Simulation summary

| Compound | System | Method | V 3d share of the orbital emptied by vertical ionization [%] | C 2p share of the orbital emptied by vertical ionization [%] | Root-mean-square radius of the orbital emptied by vertical ionization [Å] |
|---|---|---|---|---|---|
| gaseous VH(vinyl)3 | name: hydridotrivinylvanadium | ωB97M-V//ωB97X-D3(BJ) | 84 | 14 | 1.4 |